trigonal scandium zinc aluminum germanide (Sc$_3$ZnAl$_3$Ge$_2$) (P31m); rev-vdW-DF2; density of electronic states g(E) within roughly 0.4 eV on either side of the Fermi level 0.476 states/eV per atom
hexagonal Yb-Cu compound YbCu$_2$ (P6$_3$/mmc), neutral Yb vacancy, 36-atom simulation cell; DFT (r2SCAN) (remark: doubtful: the average over energy may be far from the value at the Fermi level itself, and can even change the other way); density of electronic states g(E) within roughly 0.4 eV on either side of the Fermi level 2.913 states/eV per atom
Ba4Zn3Ge (Pmm2); vdW-DF2; density of electronic states g(E) within roughly 0.4 eV on either side of the Fermi level 0.926 states/eV per atom
rhombohedral rhodium palladium telluride (RhPd$_3$Te$_6$) (R3), substitutional Br on the Te site (site 2 of 2), 1 out of 18; HISS; density of electronic states g(E) within roughly 0.4 eV on either side of the Fermi level 0.373 states/eV per atom
Fe5Si3 (P63/mcm), Li substituting for Fe (15-fold site), 1 in 20; optPBE-vdW; density of electronic states g(E) within roughly 0.4 eV on either side of the Fermi level 0.916 states/eV per atom; DOS spin polarization near E$_F$ -27.39 %; net spin magnetic moment per cell 24.88 Bohr magnetons; max. atomic spin moment m$_s$ 1.693 Bohr magnetons
triclinic Mg-La-Pd compound Mg$_{10}$LaPd$_2$ (P$\bar{1}$); r2SCAN+SOC; density of electronic states g(E) within roughly 0.4 eV on either side of the Fermi level 0.490 states/eV per atom
monoclinic Mo$_2$V$_2$S$_3$Se$_5$ (Pm); rev-vdW-DF2; density of electronic states g(E) within roughly 0.4 eV on either side of the Fermi level 0.551 states/eV per atom
orthorhombic titanium ruthenium nickel germanide (Ti$_2$RuNiGe$_2$) (Pmn2$_1$), substitutional In on the Ge site (next to 1 Ni, 3 Ru and 5 Ti), 1 out of 8; DFT (LDA); density of electronic states g(E) within roughly 0.4 eV on either side of the Fermi level 0.724 states/eV per atom
cubic Mg-La-Cu-Ga compound MgLaCuGa (F$\bar{4}$3m), neutral Ga vacancy, 32-atom simulation cell; hybrid DFT (HSE06); density of electronic states g(E) within roughly 0.4 eV on either side of the Fermi level 0.384 states/eV per atom
Hf2TaSe3Te3 (P3m1), neutral Ta-on-Hf antisite (next to 6 Te), 36-atom cell; r2SCAN+D3(BJ); density of electronic states g(E) within roughly 0.4 eV on either side of the Fermi level 0.363 states/eV per atom
orthorhombic lanthanum titanium trioxide; r2SCAN+D3(BJ)-ATM; density of electronic states g(E) within roughly 0.4 eV on either side of the Fermi level 0.478 states/eV per atom
Y2Cu3Si (Pmm2), Al substituting for Si, 1 in 4; hybrid DFT (HSE06); density of electronic states g(E) within roughly 0.4 eV on either side of the Fermi level 0.439 states/eV per atom
triclinic Pt-Au-Ag compound PtAu$_3$Ag$_4$ (P$\bar{1}$); GAM; density of electronic states g(E) within roughly 0.4 eV on either side of the Fermi level 0.319 states/eV per atom
orthorhombic V-W-Mo compound VW$_5$Mo$_6$ (Immm), neutral vanadium antisite on the Mo site (next to 1 V and 7 W), 24-atom simulation cell; r2SCAN+SOC; density of electronic states g(E) within roughly 0.4 eV on either side of the Fermi level 0.454 states/eV per atom
VRh (P4/mmm); DFT-PBEsol; density of electronic states g(E) within roughly 0.4 eV on either side of the Fermi level 1.083 states/eV per atom
orthorhombic yttrium iridium telluride (Y$_4$IrTe$_3$) (Cmmm), neutral Y antisite on the Te site (site 1 of 2), 32-atom simulation cell; SG4; density of electronic states g(E) within roughly 0.4 eV on either side of the Fermi level 0.697 states/eV per atom